Simulation summary

formula & space group & case & method & result \\
\hline
InMgAgSe$_{3}$ & No. 8 & - & PBEsol & lowest q = 0 optical phonon frequency ν$_{opt}$ (minus sign if imaginary) 29.26 cm-1; direction-averaged lattice contribution to the thermal conductivity at 300 K 1.620 W m-1 K-1; directionally averaged lattice thermal conductivity at 300 K without isotope scattering 1.630 W m-1 K-1 \\
Al$_{2}$SrB$_{2}$O$_{7}$ & No. 155 & - & PBEsol & lowest q = 0 optical phonon frequency ν$_{opt}$ (minus sign if imaginary) 22.75 cm-1; direction-averaged lattice contribution to the thermal conductivity at 300 K 2.423 W m-1 K-1; lattice thermal conductivity κ$_{⊥}$ (normal to c) at 300 K 2.642 W m-1 K-1; phonon thermal conductivity along the c-axis at 300 K 1.986 W m-1 K-1; directionally averaged lattice thermal conductivity at 300 K without isotope scattering 2.423 W m-1 K-1 \\
Co$_{2}$SbAsS$_{2}$ & No. 4 & +3% [001] uniaxial strain & r2SCAN & lowest q = 0 optical phonon frequency ν$_{opt}$ (minus sign if imaginary) 126.4 cm-1 \\
MnIr2 & Cmmm & +1.2% uniaxial strain along [010] & PBEsol & lowest q = 0 optical phonon frequency ν$_{opt}$ (minus sign if imaginary) 102.3 cm-1 \\
Al$_{4}$In$_{3}$P$_{3}$As$_{4}$ & No. 160 & - & PET-OMAD-S (machine-learned potential) & lowest q = 0 optical phonon frequency ν$_{opt}$ (minus sign if imaginary) 29.89 cm-1; direction-averaged lattice contribution to the thermal conductivity at 300 K 14.99 W m-1 K-1; lattice thermal conductivity κ$_{⊥}$ (normal to c) at 300 K 17.71 W m-1 K-1; phonon thermal conductivity along the c-axis at 300 K 9.555 W m-1 K-1; directionally averaged lattice thermal conductivity at 300 K without isotope scattering 15.01 W m-1 K-1 \\
In2Ga3AlAs6 & P-4m2 & - & PBEsol & lowest q = 0 optical phonon frequency ν$_{opt}$ (minus sign if imaginary) 42.65 cm-1; direction-averaged lattice contribution to the thermal conductivity at 300 K 14.49 W m-1 K-1; lattice thermal conductivity κ$_{⊥}$ (normal to c) at 300 K 16.61 W m-1 K-1; phonon thermal conductivity along the c-axis at 300 K 10.25 W m-1 K-1; directionally averaged lattice thermal conductivity at 300 K without isotope scattering 14.57 W m-1 K-1 \\
GaZnCo$_{6}$Ge$_{4}$ & No. 191 & - & PBEsol & lowest q = 0 optical phonon frequency ν$_{opt}$ (minus sign if imaginary) 62.30 cm-1 \\
Pb$_{4}$PdPt & No. 123 & - & PBEsol & lowest q = 0 optical phonon frequency ν$_{opt}$ (minus sign if imaginary) 39.92 cm-1 \\
B2 CoFe & Pm-3m & +2.4% biaxial strain in the (110) plane, other dimensions held & HSE06 & lowest q = 0 optical phonon frequency ν$_{opt}$ (minus sign if imaginary) 240.2 cm-1 \\
AlGa$_{2}$ZnCa & No. 119 & +3% (001) biaxial strain & HSE06 & lowest q = 0 optical phonon frequency ν$_{opt}$ (minus sign if imaginary) 75.56 cm-1 \\
MnCrTa$_{2}$ & No. 123 & - & r2SCAN & lowest q = 0 optical phonon frequency ν$_{opt}$ (minus sign if imaginary) 97.63 cm-1 \\
ordered Sn$_{0.5}$Ge$_{0.25}$Si$_{0.25}$ & No. 25 & - & PBEsol & lowest q = 0 optical phonon frequency ν$_{opt}$ (minus sign if imaginary) 48.29 cm-1 \\